DFT results

Compound & Symmetry & Case & Functional & Remark & Result & experiment \\
\hline
ordered Mg$_{0.5}$Zn$_{0.5}$O(010) slab & Cmmm & 11.7 Å thick & PBE & doubtful: it includes the strain energy of another functional's geometry & γ$_{surf}$ 3.2 J/m^2 & - \\
Sc3In2N5 & C2/m & (100) surface, 4.7 Å film & LDA & - & work function Φ 4.0 eV & - \\
Hg1 Se1 Te1 Zn1 & R3m & - & PET-MAD-S 1.6 (machine-learned potential) & - & Voigt–Reuss–Hill shear modulus 18.30 GPa; Hill-averaged Young's modulus 48.58 GPa; single-crystal elastic constant C11 74.98 GPa; single-crystal elastic constant C12 33.20 GPa; single-crystal elastic constant C13 29.62 GPa; single-crystal elastic constant C33 87.67 GPa & - \\
As2 I2 Mo1 W1 & Pm & two-dimensional (2D) nanosheet, number of layers: 1 & LDA & doubtful: it includes the strain energy of another functional's geometry & formation energy per atom 0.0 eV atom⁻¹ & - \\
Co1 Ge1 Ti1 & P31m & - & PBEsol & - & density 7.487 g/cm^3; mean distance to the closest neighbouring atom 2.438 angstrom; unit cell dimension a 6.088 angstrom; length of lattice vector c 3.719 angstrom; average distance d$_{avg}$ from Co to the 4 nearest atoms 2.365 angstrom & - \\
Ge1 Sb1 Ti1(100) slab & P4/nmm & 5.5 Å thick & PBEsol & - & DOS within ~0.2 eV of E$_{F}$ 0.900 states/eV per atom & - \\
orthorhombic ruthenium diboride & - & neutral B self-interstitial, Ru-rich environment, 24 atoms per supercell & SevenNet-0 (machine-learned potential) & - & energy of formation 2.3 eV & - \\
face-centered cubic palladium(001) slab & - & 9.8 Å thick & r2SCAN & - & work function Φ 5.1 eV & Pd (Fm-3m): work function 5.12 eV (given as minus the chemical potential of the bulk metal) \\